DFT results

Compound, Space group, Functional, Formation energy per atom [eV atom⁻¹]
ordered Ga0.75Al0.25As, #8, GGA-PBEsol, -0.3
MgO6Sn2Zn, #146, GGA-PBEsol, -1.9